Simulation summary

1. Ga4Al3As6Sb (Cm), neutral Al vacancy defect (site 1 of 3), 56-atom cell: r2SCAN mean outward displacement of first-shell atoms from the defect site -0.172 Å, largest host-atom relaxation distance 0.383 Å
2. HfTi2Ga2 intermetallic (P4/mbm): r²SCAN+SOC formation energy -0.48 eV atom⁻¹